{"formula": "ordered Cs0.4Li0.6At (010)", "sg": "C2/m", "case": "7.2 Å film", "xc": "PET-MAD-S 1.6 (machine-learned potential)", "surface energy σ [J m-2]": 0.13}
{"formula": "YIrSi", "sg": "Pnma", "case": "(010) surface, 8.4 Å film", "xc": "GGA-PBEsol", "surface energy σ [J m-2]": 1.86}
{"formula": "TaWSi", "sg": "Pnma", "case": "Ta_Si^0, 24-atom cell, from the pure elements", "xc": "r2SCAN meta-GGA", "energy of formation [eV]": 3.57}
{"formula": "SmVO3", "sg": "Pnma", "xc": "HSE06 hybrid DFT", "net magnetization [Bohr magnetons per atom]": 1.40}
{"formula": "ScCr2Ga4", "sg": "I4/mmm", "case": "(101) surface, 7.8 Å film", "xc": "r2SCAN+rVV10", "remark": "doubtful: the cells may be in different spin or electronic states, so their differences needn't come from the stated change", "largest single-site spin moment (m_max) [μ_B]": 3.403}
{"formula": "WPd12In3", "sg": "P4/mmm", "case": "V_Pd^0 (site 2 of 5), 32-atom cell", "xc": "HSE06 hybrid DFT", "DOS near EF (about ±0.4 eV) [states/eV per atom]": 0.300}
{"formula": "BaGaAl (100)", "sg": "P4/nmm", "case": "4.4 Å film", "xc": "HSE06 hybrid DFT", "calculated electronic band gap [eV]": 0.39}
{"formula": "InGaZnO4", "sg": "R3m", "case": "Sr_In, 1 in 4", "xc": "r2SCAN meta-GGA", "cell parameter a [Å]": 3.399, "cell parameter along the c axis [Å]": 25.32, "mean dopant-site bond length (CN = 6) [Å]": 2.429, "ΔV/V (per-atom volumes) [%]": 2.900}